DFT results

formula  space group  case  functional  result
W2Ba3O9  R-3m  n-type conduction  r2SCAN + spin-orbit coupling  peak relaxation-time-normalized power factor at room temperature 4.7 ×10¹⁰ W/(m K² s); peak relaxation-time-normalized power factor at 600 K 12 ×10¹⁰ W/(m K² s); peak relaxation-time-normalized power factor at 900 K 22 ×10¹⁰ W/(m K² s)
strontium polonide (SrPo)  Fm-3m  hole carriers  HSE06 + spin-orbit coupling  peak relaxation-time-normalized power factor at room temperature 4.3 ×10¹⁰ W/(m K² s); peak relaxation-time-normalized power factor at 600 K 11 ×10¹⁰ W/(m K² s); peak relaxation-time-normalized power factor at 900 K 20 ×10¹⁰ W/(m K² s)
W2CuYO8  P-1  n-type conduction  HSE06 + spin-orbit coupling  peak relaxation-time-normalized power factor at room temperature 9.4 ×10¹⁰ W/(m K² s); peak relaxation-time-normalized power factor at 600 K 20 ×10¹⁰ W/(m K² s); peak relaxation-time-normalized power factor at 900 K 24 ×10¹⁰ W/(m K² s)
GaLa5Te8  I-4  n-type conduction  HSE06 + spin-orbit coupling  peak τ-scaled power factor σS²/τ at room temperature under the constraint abs(S) ≥ 100 μV K⁻¹ 2.6 ×10¹⁰ W/(m K² s)